Calculated properties

At the rev-vdW-DF2 level, lone sodium atom on a free-standing one-layer 1H-TaS2 membrane with one vacant S column (two S atoms missing) (remark: the same calculation in r2SCAN+rVV10 missed its lab check) shows a binding energy (at its deepest site, against the free atom, positive if bound) of 2.63 eV, an energy relative to the free atom (at the transition state for passing through) of 0.62 eV, an energy relative to bulk Na (at its deepest site) of -1.61 eV, an energy relative to bulk Na (at the transition state for passing through) of 1.63 eV, an energy relative to an adatom on the pristine sheet (at its deepest site) of 0.39 eV and an energy relative to an adatom on the pristine sheet (at the transition state for passing through) of 3.64 eV. At the r²SCAN+rVV10 on rev-vdW-DF2 geometries level, 1H-NbS2 monolayer, free-standing, with one top-side S point vacancy and one Zr atom (remark: this method missed its lab check; noisy, as this method makes the sheet falsely magnetic) shows a binding energy (at its deepest site, against the free atom, positive if bound) of 7.06 eV, an energy relative to the free atom (at the transition state for passing through) of -4.82 eV, an energy relative to an adatom on the pristine sheet (at its deepest site) of 0.22 eV and an energy relative to an adatom on the pristine sheet (at the transition state for passing through) of 2.46 eV. At the rev-vdW-DF2 level, single Ag atom on freestanding monolayer 1H-TaS2 with an O_S substitutional defect in the upper face (remark: the same calculation in r2SCAN+rVV10 missed its lab check) shows a binding energy (at its deepest site, against the free atom, positive if bound) of 2.05 eV, an energy relative to the free atom (at the transition state for passing through) of 1.90 eV, an energy relative to bulk Ag (at its deepest site) of 0.71 eV, an energy relative to bulk Ag (at the transition state for passing through) of 4.66 eV, an energy relative to an adatom on the pristine sheet (at its deepest site) of -0.03 eV and an energy relative to an adatom on the pristine sheet (at the transition state for passing through) of 3.93 eV. At the PBEsol on rescaled r²SCAN geometries level, a pair of Al atoms, each substituting for Cu, in Cu in No. 225 (periodic simulation cell of 108 sites) (remark: the same calculation in r2SCAN missed its lab check on indium's pairs in Cu and Ag; may not be converged with the k-mesh) shows a binding energy (of the most stable configuration found, positive if they attract) of 0.009 eV. At the r²SCAN+rVV10 level, a single Zr adatom on suspended graphene containing a divacancy with its 4 edge atoms alternately replaced by N and O (remark: this method missed its lab check) shows a binding energy (at its deepest site, against the free atom, positive if bound) of 7.47 eV, an energy relative to the free atom (at the transition state for passing through) of -4.49 eV, an energy relative to bulk Zr (at its deepest site) of -1.51 eV, an energy relative to bulk Zr (at the transition state for passing through) of 1.47 eV, an energy relative to an adatom on the pristine sheet (at its deepest site) of -5.61 eV and an energy relative to an adatom on the pristine sheet (at the transition state for passing through) of -2.63 eV. At the HSE06+rVV10 on r²SCAN+rVV10 geometries level, single Sn atom on freestanding monolayer 1H-WS2 with an O_S substitutional defect in the upper face (remark: the same calculation in r2SCAN+rVV10 missed its lab check) shows a binding energy (at its deepest site, against the free atom, positive if bound) of 1.03 eV, an energy relative to the free atom (at the transition state for passing through) of 5.51 eV, an energy relative to an adatom on the pristine sheet (at its deepest site) of -0.04 eV and an energy relative to an adatom on the pristine sheet (at the transition state for passing through) of 6.50 eV. According to HSE06+rVV10 on r²SCAN+rVV10 geometries, lone silver atom on a free-standing one-layer 1H-WSe2 membrane with one vacant Se column (two Se atoms missing) (remark: the same calculation in r2SCAN+rVV10 missed its lab check) has a binding energy (at its deepest site, against the free atom, positive if bound) of 2.24 eV, an energy relative to the free atom (at the transition state for passing through) of 0.91 eV, an energy relative to an adatom on the pristine sheet (at its deepest site) of -1.64 eV and an energy relative to an adatom on the pristine sheet (at the transition state for passing through) of 1.51 eV. At the rev-vdW-DF2 on r²SCAN+rVV10 geometries level, one Pt atom on substrate-free monolayer 1H-MoSe2 with one vacant Mo site (remark: the same calculation in r2SCAN+rVV10 missed its lab check) shows a binding energy (at its deepest site, against the free atom, positive if bound) of 7.94 eV, an energy relative to the free atom (at the transition state for passing through) of -7.79 eV, an energy relative to an adatom on the pristine sheet (at its deepest site) of -4.99 eV and an energy relative to an adatom on the pristine sheet (at the transition state for passing through) of -4.84 eV. At the HSE06+rVV10 on r²SCAN+rVV10 geometries level, one W atom on free-standing monolayer 1H-MoS2 with two S vacancies, one in each face and as close as they can be, at 4% biaxial tension (remark: the same calculation in r2SCAN+rVV10 missed its lab check) shows a binding energy (at its deepest site, against the free atom, positive if bound) of 6.70 eV, an energy relative to the free atom (at the transition state for passing through) of -5.03 eV, an energy relative to an adatom on the pristine sheet (at its deepest site) of -1.58 eV and an energy relative to an adatom on the pristine sheet (at the transition state for passing through) of 0.09 eV. According to HSE06+rVV10 on r²SCAN+rVV10 geometries, one Al atom on substrate-free monolayer 1H-MoS2 with one vacant Mo site (remark: the same calculation in r2SCAN+rVV10 missed its lab check) has a binding energy (at its deepest site, against the free atom, positive if bound) of 8.74 eV and an energy relative to an adatom on the pristine sheet (at its deepest site) of -7.06 eV. At the rev-vdW-DF2 on r²SCAN+rVV10 geometries level, single Sn atom on free-standing monolayer 1H-WSe2 with a V_WSe3 vacancy complex (one W and three neighbouring Se, cut from the upper face) (remark: the same calculation in r2SCAN+rVV10 missed its lab check) shows a binding energy (at its deepest site, against the free atom, positive if bound) of 3.09 eV, an energy relative to the free atom (at the transition state for passing through) of -2.40 eV, an energy relative to an adatom on the pristine sheet (at its deepest site) of -2.11 eV and an energy relative to an adatom on the pristine sheet (at the transition state for passing through) of -1.43 eV. According to rev-vdW-DF2 on r²SCAN+rVV10 geometries, a single Zr adatom on free-standing monolayer h-BN containing a B monovacancy with its 3 edge atoms substituted by O (remark: the same calculation in r2SCAN+rVV10 missed its lab check) has a binding energy (at its deepest site, against the free atom, positive if bound) of 2.23 eV and an energy relative to an adatom on the pristine sheet (at its deepest site) of -1.14 eV. At the rev-vdW-DF2 on r²SCAN+rVV10 geometries level, 1H-MoSe2 monolayer, free-standing, with one top-side Se point vacancy and one Au atom (remark: the same calculation in r2SCAN+rVV10 missed its lab check) shows a binding energy (at its deepest site, against the free atom, positive if bound) of 3.07 eV, an energy relative to the free atom (at the transition state for passing through) of 2.06 eV, an energy relative to an adatom on the pristine sheet (at its deepest site) of -2.13 eV and an energy relative to an adatom on the pristine sheet (at the transition state for passing through) of 3.00 eV. According to HSE06+rVV10 on r²SCAN+rVV10 geometries, single Pd adatom on a free-standing pristine GaS monolayer (remark: the same calculation in r2SCAN+rVV10 missed its lab check) has a binding energy (at its deepest site, against the free atom, positive if bound) of 2.94 eV and an energy relative to the free atom (at the transition state for passing through) of -1.38 eV. According to rev-vdW-DF2 on r²SCAN+rVV10 geometries, single Zn atom on unsupported graphene with a six-carbon hole (one ring) functionalized with H, one per rim atom on all 6 rim atoms (remark: the same calculation in r2SCAN+rVV10 missed its lab check) has a binding energy (at its deepest site, against the free atom, positive if bound) of 0.15 eV, an energy relative to the free atom (at the transition state for passing through) of 1.84 eV, an energy relative to an adatom on the pristine sheet (at its deepest site) of -0.02 eV and an energy relative to an adatom on the pristine sheet (at the transition state for passing through) of 1.97 eV. At the RPBE on r²SCAN+rVV10 geometries level, Li adatom on freestanding h-BN (monolayer) with a four-atom pore, made by removing one N and its three neighbours, with all 6 rim atoms replaced by O (remark: the same calculation in r2SCAN+rVV10 missed its lab check) shows a binding energy (at its deepest site, against the free atom, positive if bound) of 0.70 eV and an energy relative to an adatom on the pristine sheet (at its deepest site) of -0.76 eV.